With r2SCAN+rVV10, we obtain for a Cl atom (in ClSi; bonded to Si) of reacted SiCl2 (split into ClSi (on Ru) and Cl (on Ru)) on pristine Ru(0001) (coverage 0.99 per nm²) (remark: other products may be lower) a bond length Cl-Si of 2.04 Å and a height above the adsorbate-free surface's top heavy atom of 3.8 Å.
With HSE06 at r2SCAN's lattice, we obtain for a Cl–Se defect pair (Cl_i–Se_Si) in diamond cubic Si (charge +1, Cs symmetry) a bond length Cl-Si (at the defect, 64-site cell, one k-point) of 2.061 Å.
Calculations on a Cl atom (bonded to Si, and to Ru of the surface; one of 4 alike) of intact adsorbed Si2Cl6 on bare RuAl (110) substrate (coverage 1.00 per nm²) with r2SCAN+rVV10 (remark: at best metastable, as a reacted form is lower) yield a bond length Cl-Si of 2.06 Å, a bond length Cl-Ru (to the surface) of 2.56 Å and a height above the adsorbate-free surface's top heavy atom of 2.6 Å.
Calculations on a Cl atom (bonded to Si, and to Si of the surface) of intact adsorbed SiCl4 on NiSi(010) (clean surface, Pnma indexing, b = shortest axis) (coverage 0.89 per nm²) with r2SCAN+rVV10 (remark: the thin slab distorts; the surface is metastable, as it has a lower form; at best metastable, as a reacted form is lower) yield a bond length Cl-Si of 2.23 Å, a bond length Cl-Si (to the surface) of 2.36 Å and a height above the adsorbate-free surface's top heavy atom of 2.1 Å.